L12 Pd3Cu, Ni_Cu, 1/8 substitution by DFT-r2SCAN (remark: doubtful) → DOS near EF (about ±0.4 eV) 1.143 states/eV per atom